Calculated properties

compound	symmetry	method	Eg^dir − Eg (DD-r2SCANH) [eV]
NaBe(SO4)(OH)	P21/c	DD-r2SCANH	0.10
Li₅CuO₃ (lithium copper oxide)	No. 67	DD-r2SCANH with spin-orbit coupling	0.00
zircon (ZrSiO₄)	-	DD-r2SCANH with spin-orbit coupling	0.29
Li2SnTeO6	Pnn2	DD-r2SCANH with spin-orbit coupling	0.00
Rb₂NaGaAs₂ (rubidium sodium gallium arsenide)	No. 72	DD-r2SCANH with spin-orbit coupling	0.03
stannous bromide	No. 12	DD-r2SCANH with spin-orbit coupling	0.27
tetragonal lanthanum oxide fluoride	-	DD-r2SCANH with spin-orbit coupling	0.11
cobalt phosphosulphide	No. 29	DD-r2SCANH	0.43
BaSrO₂ (barium strontium oxide)	No. 194	DD-r2SCANH with spin-orbit coupling	0.03
PaO₂Cl	No. 164	DD-r2SCANH with spin-orbit coupling	0.33
copper tungsten selenide	No. 121	DD-r2SCANH with spin-orbit coupling	0.24
Tl3HgTeO5	P-1	DD-r2SCANH with spin-orbit coupling	0.20
KSi₂N₃	No. 36	DD-r2SCANH	0.43
scandium tribromide	No. 167	DD-r2SCANH with spin-orbit coupling	0.04
MgF₂·5H₂O	No. 2	DD-r2SCANH	0.07
rubidium calcium trichloride	No. 148	DD-r2SCANH with spin-orbit coupling	0.00
Sc₂Al₄O₉ (scandium aluminum oxide)	No. 165	DD-r2SCANH	0.16
lithium cyanate	No. 160	DD-r2SCANH	0.18
RbF	R3m	DD-r2SCANH with spin-orbit coupling	0.09
Rb₂SiCl₆	No. 225	DD-r2SCANH with spin-orbit coupling	0.00
PaFr₂OF₅	No. 107	DD-r2SCANH with spin-orbit coupling	0.02
CsVCl₆ (cesium vanadium chloride)	No. 166	DD-r2SCANH with spin-orbit coupling	0.10
barium magnesium orthosilicate	No. 173	DD-r2SCANH with spin-orbit coupling	0.16
tritin tetraoxide	No. 14	DD-r2SCANH with spin-orbit coupling	0.27
AgTaO3	Cmcm	DD-r2SCANH with spin-orbit coupling	0.21
AlLiSiO₄	No. 7	DD-r2SCANH	0.10
PbCu2O2	C2/c	DD-r2SCANH with spin-orbit coupling	0.13
SnCdSBr₂	No. 63	DD-r2SCANH with spin-orbit coupling	0.10
rubidium aluminium sulfate	No. 164	DD-r2SCANH with spin-orbit coupling	0.03
LaSeBr	No. 166	DD-r2SCANH with spin-orbit coupling	0.00
SrGaO₄B	No. 146	DD-r2SCANH with spin-orbit coupling	0.10
Be2B2O5	Ima2	DD-r2SCANH	0.03